DFT results

crystal, symmetry, theory, result
Ba2Ge4Te3Se7, F-43m, r²SCAN+rVV10, magnetization M 0.0 Bohr magnetons per atom
Cs₅Co₉CuAs₁₀, I4̄, DFT-r2SCAN, density 5.98 g/cc; formation energy ΔEcp relative to the most competing phases 16 meV/atom; E_coh 3.50 eV/atom; total density of states (TDOS) at EF 0.41 per eV per atom
Gd₅Sc₃O₁₂, P1, "r²SCAN, with HSE06's ε∞", max. Gamma-point phonon frequency (incl. LO/TO splitting) 657 1/cm
HfZr₂N₄, C2/m, DFT-HSE06, volume per atom 12 Å³ per atom